DFT results

When cubic BaSrAlNbO6 [No. 216] is calculated with vdW-DF3-opt1, the G_VRH is 110.5 GPa, the aggregate Young's modulus Y (VRH) is 274.4 GPa, the max. Γ phonon freq. (computed cell) is 794.7 cm⁻¹, the Poisson's ratio (Hill) is 0.241, the polycrystalline longitudinal sound velocity is 7.350 km/s and the polycrystalline shear wave velocity is 4.294 km/s.
When KZn4P2As [P4/mmm] is calculated with GGA-PBEsol, the G_VRH is 18.38 GPa, the aggregate Young's modulus Y (VRH) is 47.93 GPa, the second-order elastic constant C11 is 113.5 GPa, the second-order elastic constant C12 is 13.28 GPa and the second-order elastic constant C13 is 17.87 GPa.
When Cu2TeCl6 [R-3] is calculated with PET-MAD-S 1.6+D3(BJ) (machine-learned potential), the G_VRH is 9.14 GPa, the aggregate Young's modulus Y (VRH) is 23.49 GPa, the second-order elastic constant C11 is 41.42 GPa, the second-order elastic constant C12 is 16.47 GPa, the second-order elastic constant C13 is 6.75 GPa and the second-order elastic constant C33 is 27.28 GPa.
When monoclinic LuAsS2 [No. 8] is calculated with PET-MAD-S 1.6+D3(BJ) (machine-learned potential), the G_VRH is 18.46 GPa, the aggregate Young's modulus Y (VRH) is 47.41 GPa, the Poisson's ratio (Hill) is 0.284, the polycrystalline longitudinal sound velocity is 3.433 km/s, the polycrystalline shear wave velocity is 1.886 km/s and the θD from the mean sound velocity is 213.7 K.